We ran r2SCAN+rVV10 on HNMe2 adsorbed on amorphous SiO2 with 4.1 OH per nm² (coverage 0.69 per nm², intact) (remark: one small patch, and a learned potential made the glass; the surface is metastable, as it has a lower form; at best metastable, as a reacted form is lower in r2SCAN+rVV10) and found that its smallest H-acceptor separation among surface-donated O-H···N hydrogen bonds is 1.50 Å and its largest C-N bond length change, adsorbed minus free molecule is 0.018 Å.